Simulation summary

Calculations on In2Ti8C3N3 in P-3m1, trigonal with rev-vdW-DF2 (remark: doubtful: it includes the strain energy of another functional's geometry) yield an E_f of -1.23 eV per atom.

With BLYP, we obtain for Zr5Se8 in R-3m, rhombohedral (remark: doubtful: it includes the strain energy of another functional's geometry) an E_f of -1.43 eV per atom.

Calculations on ordered CaAgTeI0.75Cl0.25 in Cm, monoclinic with SevenNet-l3i5+D3(BJ) (machine-learned potential) yield an E_f of -1.19 eV per atom.

Calculations on Zn5CuHf6 in Immm, orthorhombic with DFT-HSE06 (remark: doubtful: it includes the strain energy of another functional's geometry) yield an E_f of -0.16 eV per atom.

Calculations on Y5LaSb3As3 in Cm, monoclinic with WC (remark: doubtful: it includes the strain energy of another functional's geometry) yield an E_f of -1.39 eV per atom.

With DFT-HSE06, we obtain for GaBi3O6 in P21/c, monoclinic (remark: doubtful: it includes the strain energy of another functional's geometry) an E_f of -1.18 eV per atom.

With DFT-PBEsol, we obtain for Hg3Cd3S2Se4 in P1, triclinic an E_f of -0.38 eV per atom.

Calculations on CaAl2Te4 in I422 with DFT-HSE06 yield an E_f of -0.91 eV per atom.

Calculations on InBaTeO6 in P312, trigonal with DFT-HSE06 (remark: doubtful: it includes the strain energy of another functional's geometry) yield an E_f of -1.45 eV per atom.

Calculations on Cu5Pd6V in Cmmm, orthorhombic with DFT-PBEsol yield an E_f of -0.16 eV per atom.

With DFT-HSE06, we obtain for CdLiRbS2 in C2/m, monoclinic an E_f of -1.16 eV per atom.

With DFT-HSE06, we obtain for Sc8C2BiPb3 in Amm2, orthorhombic an E_f of -0.81 eV per atom.

Calculations on GeSiC in I41md, tetragonal with vdW-DF2 (remark: doubtful: it includes the strain energy of another functional's geometry) yield an E_f of 0.50 eV per atom.

With MS-B86bl, we obtain for GaCa2Si in Amm2, orthorhombic (remark: doubtful: it includes the strain energy of another functional's geometry) an E_f of -0.48 eV per atom.

Calculations on RhTi7 in Immm, orthorhombic with DFT (LDA) (remark: doubtful: it includes the strain energy of another functional's geometry) yield an E_f of -0.20 eV per atom.

With MACE-MPA-0 (machine-learned potential), we obtain for La3YSi4 in Amm2 an E_f of -0.75 eV per atom.

Calculations on a two-dimensional crystal of TiTe2 in P63mc, hexagonal (layer count 1) with TM (remark: doubtful: it includes the strain energy of another functional's geometry) yield an E_f of -0.70 eV per atom.

Calculations on In3Rh2La3 in P-62m, hexagonal with r²SCAN+SOC (remark: doubtful: it includes the strain energy of another functional's geometry) yield an E_f of -0.72 eV per atom.

Calculations on Li4CaAsP in P2/m, monoclinic with optB88-vdW (remark: doubtful: it includes the strain energy of another functional's geometry) yield an E_f of -0.94 eV per atom.

With PET-OMat-S (machine-learned potential), we obtain for TaSi3Ge4 in P-43m an E_f of 0.40 eV per atom.

Calculations on CdZn2STe2 in P3m1 with mBEEF (remark: doubtful: it includes the strain energy of another functional's geometry) yield an E_f of -0.61 eV per atom.

With MACE-MPA-0 (machine-learned potential), we obtain for Al16RhCuRu6 in C2/m, monoclinic an E_f of -0.61 eV per atom.

With DFT-r2SCAN, we obtain for CdAs2 in P21/c an E_f of -0.14 eV per atom. When CdAs2 (I4122) is measured, the formation enthalpy is -4.2 kcal/mol (298 K).

With OFR2, we obtain for Co3PdPtNi3 in Fmmm (remark: doubtful: it includes the strain energy of another functional's geometry) an E_f of 0.00 eV per atom.